With DD-PBE0 on HSE06 geometries, we obtain for Be on Si's site next to Cl on C's site in 4H-SiC [P63mc] (4H polytype, charge 0, spin 1/2, on the hexagonal site of C and the quasi-cubic site of Si, about C1 symmetry, nucleus: C with 4 Si at 1.86 to 1.90 Å, 4.38 Å from the atom with the most spin) an isotropic ¹³C hyperfine coupling a of 27.8 MHz, an axial ¹³C hyperfine coupling b (A∥ = a + 2b) of 0.96 MHz and a net spin on the atom (in its Voronoi cell) of 0.013 electrons.
Calculations on B on C's site next to Be on C's site in C [Fd-3m] (charge 0, spin 1/2, about Cs symmetry, nucleus: C with 4 C at 1.50 to 1.55 Å, 1.5 Å from the atom with the most spin, mean of 2 alike) with DFT-HSE06 (remark: probably depends on the cell's size) yield an isotropic ¹³C hyperfine coupling a of -7.44 MHz, an axial ¹³C hyperfine coupling b (A∥ = a + 2b) of 2.89 MHz, a net spin on the atom (in its Voronoi cell) of 0.012 electrons, a net s spin on the atom (in its PAW sphere) of -0.001 electrons and a net p spin on the atom (in its PAW sphere) of 0.007 electrons.